crystal; space group; case; theory; remark; result
HfTaNb2S8; C2/m, no. 12; (100)-plane biaxial strain: +2%; r2SCAN+D3(BJ); -; "near-Fermi-level density of states (DOS, window half-width ≈ 0.4 eV) 0.399 states/eV per atom; strain energy E_s 9.683 meV per atom; direction-averaged in-plane stress σ_ip (positive for tension) 3.665 GPa"
IrPt6Ag3; P3m1, no. 156; -; DFT (PBEsol); -; formation energy 0.05 eV per atom
TaW6Ru; P4/mmm; -; DFT (PBEsol); -; incompressibility 306 GPa
Hf3ZrO8; P-4m2; -; r2SCAN meta-GGA; -; calculated band gap 4.96 eV
NbZrCoSi2; C2/m, no. 12; -; MS-PBEl; -; near-Fermi-level density of states (DOS, window half-width ≈ 0.2 eV) 0.467 states/eV per atom
NbZr2TiN2; Amm2, no. 38; fixed HfZr2TiN2 cell; DFT (PBEsol); -; "reflectivity at 589 nm 52.21 %; n(589 nm) 3.371; absorption index k at 589 nm 3.018; n(193 nm) 1.703; absorption index k at 193 nm 2.152"
Si2H8NO2P; P21/c, no. 14; -; r2SCAN+D3(BJ)-ATM; -; CBM effective mass 1.31 m_e
Ba2SeH2; I4/mmm, no. 139; -0.8% uniaxial strain parallel to [100]; ωB97X; -; calculated band gap 7.59 eV
MnCo3; R-3m, no. 166; -; optB86b-vdW; doubtful: it includes the strain energy of another functional's geometry; formation energy 0.16 eV per atom
Ge6SnSi3C6; Pm; +2% biaxial strain in the (001) plane, other dimensions held; r2SCAN0; -; calculated direct band gap 1.532 eV
Ca4N2HBr; R-3m, no. 166; -; r2SCAN meta-GGA; -; V/N 18.2 A^3/atom
Zr2PdMn3Al2; P3m1; +0.8% biaxial strain in the (10-10) plane; r2SCAN meta-GGA; doubtful; V/N 17.5 A^3/atom